Relaxed structures from a DFT study of these cases:
- an O vacancy near the interface of amorphous SiO2 on amorphous InGaZnO4 (model 2)
- an O vacancy with added H near the interface of amorphous SiO2 on amorphous InGaZnO4 (model 2)

They can include metastable forms and reference structures, such as a clean host or a free molecule. Learned potentials proposed many of the starting structures, and made any amorphous part.

A periodic cell (Ga20HIn20O149Si35Zn20, charge +3), relaxed in r2SCAN:
245
Lattice="11 0 0 0 11 0 0 0 26.7144" pbc="T T T"
In 10.946 9.156 0.036
O 1.274 6.955 0.06
O 3.615 9.178 0.125
Zn 8.954 1.198 0.205
O 6.956 1.39 0.235
Zn 10.716 3.48 0.492
O 7.212 3.884 0.511
O 6.631 6.86 0.654
O 6.813 9.45 0.839
Zn 5.848 0.07 1.007
O 9.7 10.623 0.983
Zn 2.768 7.714 1.123
Ga 2.542 10.58 1.07
O 9.877 7.936 1.353
Zn 2.407 2.583 1.649
Zn 10.963 6.362 1.63
O 3.858 6.318 1.681
O 4.171 0.14 1.837
O 9.582 2.492 1.842
O 1.516 9.156 1.76
O 1.01 4.186 1.855
O 9.074 5.433 1.942
O 1.557 0.9 2.092
In 8.518 9.272 2.219
Zn 10.48 0.737 2.451
In 5.666 6.731 2.516
In 7.888 3.553 2.59
O 3.489 3.382 2.954
In 2.778 5.299 3.151
O 1.184 6.76 3.206
O 7.351 7.802 3.297
O 6.567 2.196 3.455
In 0.026 3.487 3.547
Ga 4.484 10.369 3.515
O 8.886 10.877 3.535
O 6.788 5.212 3.568
Ga 8.508 6.219 3.595
Ga 1.554 8.574 3.559
O 3.457 8.836 3.739
O 6.29 10.351 3.737
Zn 1.848 0.711 4.093
Zn 4.753 2.533 4.092
O 0.197 1.625 4.317
O 9.267 4.202 4.307
Ga 7.322 0.798 4.419
O 4.437 6.342 4.352
O 3.722 0.737 4.561
O 9.631 7.19 4.614
O 0.856 9.945 4.582
O 1.498 4.581 4.931
Zn 6.96 8.795 5.007
Zn 10.033 0.074 5.159
Ga 5.782 5.29 5.278
In 0.242 6.299 5.41
Ga 3.752 7.795 5.416
O 8.637 1.408 5.64
O 4.517 3.865 5.678
O 1.815 7.751 5.664
O 5.082 9.098 5.912
O 6.762 6.851 6.027
O 6.165 1.101 6.183
Ga 2.72 3.926 6.245
O 8.267 9.712 6.154
In 9.084 3.298 6.307
O 7.139 4.321 6.282
In 4.379 0.102 6.49
Ga 1.114 9.457 6.454
O 0.056 0.005 6.856
O 2.548 2.195 6.887
O 9.753 5.352 6.873
O 4.183 6.741 6.959
Ga 7.932 5.903 7.128
Zn 6.162 2.851 7.166
O 2.725 9.969 7.201
Zn 7.838 0.477 7.303
Zn 5.761 7.863 7.394
Ga 0.859 1.501 7.492
O 10.873 8.427 7.549
O 10.776 2.969 7.55
Ga 9.044 8.901 7.572
O 2.065 4.982 7.691
O 7.958 2.315 8.172
Zn 0.168 4.731 8.215
Ga 3.117 6.344 8.338
O 8.34 7.377 8.316
O 4.533 0.531 8.576
Zn 3.279 2.194 8.798
O 5.201 3.218 8.802
O 8.3 10.11 8.847
O 7.238 5.246 8.862
O 5.4 8.628 9.057
In 3.562 9.658 9.092
O 1.571 1.175 9.178
Ga 0.436 7.833 9.234
O 2.281 7.774 9.192
O 10.669 6.164 9.529
Ga 5.689 4.733 9.729
O 4.227 5.918 9.78
Ga 8.707 6.012 9.764
Ga 8.568 2.68 9.86
O 9.904 1.469 10.207
Zn 9.601 10.595 10.222
In 5.431 1.384 10.258
In 6.979 8.944 10.335
O 10.955 9.096 10.528
Ga 0.645 1.889 10.574
O 9.12 4.311 10.613
O 3.736 2.482 10.75
O 1.164 3.651 10.834
O 3.323 10.417 10.967
O 7.261 2.067 11.104
O 8.111 7.135 11.112
O 5.942 10.619 11.3
Zn 10.868 4.931 11.359
Ga 3.926 6.897 11.356
O 6.035 4.836 11.575
Ga 2.836 3.71 11.679
O 8.511 9.754 11.687
In 1.498 9.967 11.745
O 5.457 7.872 11.913
O 0.865 0.945 12.125
O 2.79 8.108 12.191
O 3.13 5.481 12.267
In 9.683 8.111 12.341
Zn 6.697 3.35 12.543
O 10.88 6.423 12.461
In 7.398 0.332 12.64
H 8.772 4.528 12.573
In 6.812 6.436 12.727
In 4.378 9.685 12.695
Zn 1.502 7.007 13.218
O 2.749 3.214 13.437
O 8.256 4.545 13.411
O 0.413 8.937 13.396
O 6.122 1.951 13.614
O 10.487 3.367 13.733
O 8.986 0.683 13.82
O 2.515 10.392 13.767
In 1.029 2 13.899
O 8.319 7.391 13.864
O 5.706 10.533 14.09
In 3.489 4.937 14.317
O 5.369 6.094 14.323
Si 1.23 9.806 14.541
Si 9.337 3.941 14.665
Si 5.602 0.996 14.833
O 0.213 0.012 14.966
O 2.195 6.443 15.042
Si 9.557 10.94 15.103
O 9.022 9.425 15.227
O 4.122 1.373 15.333
Si 8.235 8.033 15.366
O 8.304 2.991 15.453
O 4.093 8.117 15.515
Si 5.37 7.123 15.625
O 6.645 8.083 15.676
O 1.663 2.443 15.751
O 9.855 5.021 15.754
O 1.55 8.886 15.809
Si 2.604 7.69 16.047
O 6.622 1.098 16.088
Si 3.169 2.34 16.202
O 3.941 3.886 16.157
O 9.219 0.716 16.465
Si 8.022 1.794 16.52
O 8.886 7.219 16.57
O 5.185 6.115 16.873
Si 9.411 5.799 17.125
Si 4.712 4.671 17.43
O 2.675 7.42 17.611
O 3.172 1.927 17.737
O 5.956 3.794 17.874
O 8.247 5.005 17.904
O 8.046 2.357 18.02
O 10.583 6.11 18.178
O 0.727 0.773 18.4
Si 7.441 3.756 18.536
O 3.663 4.821 18.614
Si 1.988 1.752 18.823
Si 2.633 7.879 19.175
O 9.817 9.767 19.239
O 1.379 3.18 19.263
O 3.025 9.427 19.394
Si 10.837 0.017 19.547
Si 10.891 6.536 19.726
O 1.168 7.513 19.714
O 2.839 1.052 20.01
O 3.683 7.009 20.023
O 7.415 3.771 20.137
Si 3.827 5.413 20.128
O 9.944 1.114 20.363
O 9.726 7.418 20.436
O 0.162 5.157 20.545
Si 2.542 10.54 20.487
Si 9.29 8.971 20.6
O 0.947 10.4 20.566
Si 1.276 3.983 20.665
O 5.298 5.163 20.657
O 2.695 4.695 21.016
O 7.702 9.004 20.972
Si 6.534 4.413 21.337
Si 9.386 0.571 21.793
O 0.99 2.866 21.797
O 9.819 9.961 21.838
O 7.763 0.505 21.9
O 3.173 10.383 21.936
O 7.402 5.504 22.116
Si 7.237 9.975 22.215
O 5.933 3.264 22.292
O 5.647 9.827 22.303
O 10.015 1.517 22.945
Si 4.386 10.575 22.953
Si 0.44 2.259 23.17
O 4.845 1.082 23.285
O 8.869 7.374 23.346
O 9.631 4.959 23.356
Si 8.271 5.862 23.417
Si 5.316 2.582 23.591
O 7.821 9.681 23.716
O 1.356 1.194 24.011
O 3.961 3.316 24.173
O 0.47 3.466 24.248
O 0.93 6.011 24.343
O 3.857 9.912 24.327
Si 8.877 8.632 24.357
Si 10.766 4.887 24.468
O 6.434 2.691 24.78
O 7.474 5.57 24.768
O 10.299 9.185 24.822
O 3.143 7.371 24.962
Si 4.013 8.693 25.342
O 5.586 8.319 25.384
Si 2.039 6.301 25.477
Si 1.163 1.244 25.622
Si 3.459 3.458 25.69
O 8.184 8.084 25.77
O 2.769 4.895 25.922
O 10.178 4.92 26.015
O 10.737 1.799 26.172
O 2.351 2.315 26.241
O 1.482 10.783 26.252
Si 6.325 2.814 26.389
Si 6.738 8.222 26.483
In 8.248 5.674 26.645
O 4.723 3.098 26.687

A periodic cell (Ga20In20O149Si35Zn20, charge +2), relaxed in HSE06:
244
Lattice="11 0 0 0 11 0 0 0 26.7144" pbc="T T T"
O 1.297 6.936 0.04
In 10.938 9.183 0.027
O 3.586 9.169 0.084
Zn 8.938 1.197 0.203
O 6.926 1.369 0.201
Zn 10.689 3.474 0.508
O 7.189 3.864 0.511
O 6.664 6.848 0.655
O 6.827 9.426 0.846
Zn 5.84 0.037 0.982
O 9.699 10.627 0.979
Zn 2.764 7.703 1.122
Ga 2.536 10.575 1.065
O 9.887 7.954 1.33
Zn 10.973 6.393 1.647
Zn 2.382 2.61 1.665
O 3.908 6.347 1.699
O 4.176 0.09 1.833
O 9.516 2.472 1.796
O 1.522 9.159 1.759
O 0.981 4.15 1.865
O 9.077 5.425 1.925
O 1.579 0.904 2.076
In 8.54 9.267 2.223
Zn 10.464 0.772 2.448
In 5.71 6.732 2.524
In 7.883 3.54 2.601
O 3.481 3.414 2.96
O 1.27 6.769 3.134
In 2.833 5.336 3.179
O 7.386 7.796 3.305
O 6.555 2.203 3.465
Ga 4.482 10.38 3.532
O 8.875 10.874 3.526
In 0.057 3.54 3.602
O 6.805 5.213 3.575
Ga 8.536 6.194 3.595
Ga 1.566 8.566 3.57
O 3.458 8.856 3.774
O 6.282 10.354 3.762
Zn 1.84 0.695 4.077
Zn 4.735 2.552 4.116
O 0.192 1.641 4.255
O 9.256 4.182 4.295
Ga 7.315 0.803 4.422
O 4.463 6.37 4.359
O 9.736 7.148 4.524
O 3.719 0.742 4.579
O 0.861 9.945 4.575
O 1.489 4.625 4.952
Zn 6.963 8.8 5.018
Zn 10.026 0.09 5.157
Ga 5.79 5.301 5.295
Ga 3.761 7.81 5.435
In 0.237 6.312 5.54
O 8.632 1.428 5.621
O 1.809 7.76 5.65
O 4.492 3.909 5.671
O 5.094 9.105 5.939
O 6.766 6.846 6.034
O 8.298 9.716 6.138
O 6.161 1.103 6.198
In 9.073 3.31 6.32
Ga 2.709 3.97 6.276
O 7.129 4.321 6.301
In 4.393 0.101 6.514
Ga 1.125 9.491 6.454
O 0.098 0.057 6.824
O 2.544 2.244 6.905
O 9.735 5.364 6.87
O 4.174 6.756 6.97
Zn 6.187 2.843 7.218
Ga 7.918 5.905 7.167
O 2.741 9.981 7.208
Zn 7.847 0.471 7.299
Zn 5.764 7.859 7.42
Ga 0.862 1.546 7.507
O 10.783 3.011 7.528
O 10.875 8.472 7.533
Ga 9.034 8.904 7.578
O 2.042 5.029 7.704
O 7.989 2.309 8.141
Zn 0.144 4.721 8.346
O 8.299 7.402 8.306
Ga 3.12 6.366 8.365
O 4.532 0.547 8.606
Zn 3.287 2.202 8.81
O 5.227 3.21 8.849
O 8.299 10.113 8.837
O 7.254 5.264 8.884
O 5.405 8.643 9.08
In 3.575 9.666 9.11
O 1.554 1.237 9.194
O 2.283 7.817 9.157
Ga 0.443 7.864 9.229
O 10.64 6.244 9.461
Ga 8.568 2.642 9.841
Ga 5.715 4.732 9.767
O 4.252 5.934 9.781
Ga 8.765 5.993 9.787
O 9.904 1.438 10.209
Zn 9.595 10.568 10.222
In 5.378 1.403 10.343
In 6.975 8.9 10.376
O 9.187 4.26 10.485
O 10.993 9.129 10.527
Ga 0.624 1.907 10.604
O 3.685 2.526 10.761
O 1.042 3.665 10.972
O 3.319 10.429 10.976
O 7.267 2.045 11.087
O 8.137 7.114 11.118
O 5.937 10.611 11.305
Ga 4.017 6.871 11.389
O 6.037 4.807 11.589
Ga 2.755 3.732 11.699
O 8.508 9.729 11.683
In 1.506 9.996 11.766
Zn 10.535 4.607 11.903
O 5.532 7.839 11.947
O 0.851 0.966 12.163
O 2.854 8.103 12.168
O 3.148 5.486 12.27
In 9.695 8.079 12.341
O 10.885 6.403 12.425
In 7.399 0.313 12.631
Zn 6.939 3.381 12.573
In 4.392 9.657 12.686
In 6.906 6.336 12.774
Zn 1.527 6.979 13.124
O 0.421 8.94 13.377
O 2.662 3.276 13.469
O 6.148 1.939 13.56
O 10.382 3.47 13.647
O 8.084 4.651 13.56
O 8.97 0.625 13.844
O 2.522 10.36 13.764
In 0.943 2.072 13.905
O 8.327 7.458 13.876
O 5.687 10.537 14.077
In 3.512 4.965 14.305
O 5.342 6.129 14.331
Si 1.226 9.801 14.531
Si 9.188 4.041 14.611
Si 5.614 1.013 14.788
O 0.211 0.007 14.964
O 2.209 6.462 15.009
Si 9.561 10.914 15.132
O 4.137 1.425 15.282
O 9.053 9.405 15.317
Si 8.231 8.035 15.391
O 8.369 2.946 15.462
Si 5.36 7.139 15.632
O 4.089 8.14 15.552
O 1.64 2.414 15.746
O 9.838 5.021 15.741
O 6.64 8.089 15.697
O 1.537 8.887 15.807
Si 2.593 7.693 16.029
O 6.624 1.1 16.055
Si 3.159 2.348 16.161
O 3.909 3.904 16.152
O 9.216 0.69 16.492
Si 8.026 1.774 16.51
O 8.842 7.192 16.597
O 5.169 6.123 16.877
Si 9.404 5.779 17.115
Si 4.706 4.674 17.413
O 2.64 7.4 17.594
O 3.177 1.917 17.693
O 5.958 3.801 17.836
O 8.27 4.968 17.921
O 8.01 2.325 18.018
O 10.585 6.1 18.16
O 0.749 0.757 18.382
Si 7.428 3.735 18.519
O 3.684 4.801 18.622
Si 2.011 1.737 18.79
Si 2.627 7.858 19.152
O 9.852 9.751 19.215
O 1.402 3.156 19.254
O 3.023 9.405 19.373
Si 10.861 0.006 19.525
Si 10.894 6.516 19.702
O 1.172 7.488 19.713
O 2.874 1.03 19.962
O 3.684 7 20
O 7.374 3.756 20.119
Si 3.827 5.409 20.126
O 9.956 1.099 20.328
O 9.737 7.407 20.414
O 0.16 5.132 20.514
Si 2.564 10.53 20.456
Si 1.28 3.968 20.646
Si 9.31 8.96 20.566
O 0.97 10.409 20.554
O 5.281 5.171 20.7
O 7.722 8.999 20.93
O 2.685 4.697 21.004
Si 6.52 4.394 21.335
Si 9.399 0.56 21.755
O 0.998 2.857 21.783
O 9.831 9.953 21.802
O 7.78 0.493 21.858
O 3.205 10.388 21.901
O 7.402 5.465 22.121
Si 7.262 9.965 22.175
O 5.925 3.232 22.277
O 5.673 9.818 22.26
O 10.021 1.505 22.906
Si 4.413 10.551 22.926
Si 0.438 2.25 23.152
O 4.875 1.048 23.297
O 9.633 4.965 23.349
O 8.849 7.367 23.328
Si 8.269 5.852 23.413
Si 5.318 2.559 23.583
O 7.843 9.681 23.677
O 1.343 1.189 24.002
O 3.957 3.281 24.153
O 0.453 3.455 24.224
O 0.934 5.988 24.337
Si 8.876 8.623 24.339
O 3.881 9.861 24.278
Si 10.762 4.877 24.464
O 6.431 2.698 24.769
O 7.482 5.568 24.767
O 10.299 9.157 24.813
O 3.155 7.345 24.929
Si 4.013 8.667 25.323
O 5.584 8.3 25.403
Si 2.05 6.287 25.461
Si 1.153 1.252 25.614
Si 3.455 3.44 25.667
O 8.177 8.095 25.746
O 2.79 4.885 25.893
O 10.167 4.904 26
O 10.732 1.802 26.157
O 2.342 2.318 26.219
O 1.474 10.793 26.244
Si 6.311 2.799 26.378
Si 6.751 8.207 26.485
In 8.239 5.631 26.644
O 4.712 3.079 26.664
